Calculated properties

According to PET-OMat-S (machine-learned potential), HfZrRh6 [No. 123] (remark: without LO-TO splitting) has a highest-frequency Γ mode without LO–TO splitting of 207 cm^-1.

According to r2SCAN meta-GGA, SrCaMgAsP [No. 36] (remark: without LO-TO splitting) has a highest-frequency Γ mode without LO–TO splitting of 311 cm^-1.